DFT results

At the DFT-HSE06 level, diindium trioxide (In₂O₃) in Pbcn, no. 60 shows a net spin moment of 0.00 μB/atom. According to r2SCAN+U, YCu₃Cr₄O₁₂ in Im3̄, no. 204 has an E_f of -2.02 eV atom⁻¹. According to G0W0 from r2SCAN, kotulskite (palladium monotelluride) in P6₃/mmc, no. 194 has a τe at 2 eV (G₀W₀) of 3.3 fs, a G0W0 electron inelastic mean free path at 2 eV of 1.6 nm, a G0W0 electron inelastic mean free path at 5 eV of 2.4 nm, a τh at 2 eV (G₀W₀) of 6.9 fs and a G0W0 hole inelastic mean free path at 2 eV of 2.76 nm. At the DFT-r2SCAN level, Cu6CoO8Cl in Fm-3m shows a first peak position above the first inflection point of 0.7 eV. At the DFT-r2SCAN level, MgAl₂SiN₄ in Pmn2₁, no. 31 shows an E_f of -1.50 eV atom⁻¹. At the Meep, on r2SCAN level, GdMg₂Cu in Cmcm, no. 63 shows an extinction ratio of the wire grid at 365 nm of 17.2 dB and a TM transmittance of the wire-grid polarizer at 365 nm of 62 %. According to r2SCAN+DMFT at 600 K with a U on the anions, paramagnetic, from the conductivity under 0.5 eV, MgIrO₄ in P2/c, no. 13 (double counting: following, bands: r2scan, kelvin: 600, wavelength: 633) (remark: as a metal, which may be false) has an effective plasma frequency ωp from the DMFT optical spectral weight below 0.5 eV of 2.77 eV. According to DFT-r2SCAN, the (210) surface of TaAl2 in Pnma has a workfunction of 4.52 eV.